{"compound": "Ag1 Y4 Zn3", "space_group": "R3̄m", "method": "r2SCAN+rVV10", "total magnetic moment per atom [μB/atom]": 0.0}
{"compound": "Al2 Be1 N4 Si1", "space_group": "Pc", "method": "hybrid DFT (HSE06)", "total magnetic moment per atom [μB/atom]": 0.0}